rubidium potassium plutonium oxide (Rb2K3PuO6) [C2/m] was studied in r2SCAN+U, where its mean Bader basin volume (Rb) equals 25.3 Å³, its mean Bader basin volume (K) equals 21.1 Å³, its mean Bader basin volume (Pu) equals 13.3 Å³ and its mean Bader basin volume (O) equals 17.1 Å³.